Formula & Space group & System & Theory & Remark & Result \\
\hline
Cu$_{3}$Ga$_{2}$Ti$_{5}$ & P3m1, No. 156 & - & DFT-PBEsol & - & computed bandgap energy 0.00 eV \\
ordered WS$_{1.5}$Se$_{0.5}$ & P3m1, No. 156 & - & r²SCAN+rVV10 & doubtful: it includes the strain energy of another functional's geometry & formation enthalpy -0.86 eV atom⁻¹ \\
Fe$_{3}$HfTa$_{2}$ & P4/mmm, No. 123 & - & OFR2 & - & atomic volume 14.3 Å3/atom \\
AlAs$_{8}$Ga$_{3}$In$_{4}$ & P$\bar{4}$m2, No. 115 & uniaxial strain ε = -1.5% along [110] & DFT-HSE06 & - & mean ε$_{trans}$ 0.435 % \\